DFT results

We ran HSE06 hybrid DFT on a substitutional aluminum impurity at the silicon site adjacent to a substitutional carbon impurity at the silicon site (Al_Si–C_Si) in alpha-quartz silicon dioxide (space group P3_221) (remark: shallow levels aren't counted) and found that its upper limit of the stable charge-state range is 1 e and its most negative stable charge state is -1 e.
When a substitutional silicon impurity at the hafnium site adjacent to a hafnium monovacancy (Si_Hf–V_Hf) in hafnia (HfO2) (space group Pca2_1) is calculated with HSE06 hybrid DFT (remark: the host may rearrange around Si_Hf–v_Hf(0); shallow levels aren't counted), the upper limit of the stable charge-state range is 0 e.
When a substitutional lanthanum impurity at the zirconium site adjacent to a substitutional yttrium impurity at the zirconium site (La_Zr–Y_Zr) in ordered Hf0.5Zr0.5O2 (space group Pc) (long-range-ordered alloy) is calculated with HSE06 hybrid DFT (remark: the host may rearrange around La_Zr–Y_Zr(+2); shallow levels aren't counted), the upper limit of the stable charge-state range is 2 e.